Simulation summary

## BTO (BaTiO3) in C2/c, (1 1 0) surface plane, 15.1 Å film
HISS+SOC results
electron affinity (EA): 1.20 eV
expt.: BaTiO3 (phase not stated): electron affinity = 3.82 eV (conduction band minimum relative to vacuum)

## Cd3SSe2(0 1 0) in Cc, 19.1 Å film
HISS results
electron affinity (EA): 4.29 eV

## Sn2TeSe6 in C2/m, 2D sheet, 1 layer
vdW-DF-C09 results
electron affinity (EA): 5.15 eV

## Al5P2AsSb2(1 0 0) in Imm2, 6.1 Å film
r2SCAN results
electron affinity (EA): 4.98 eV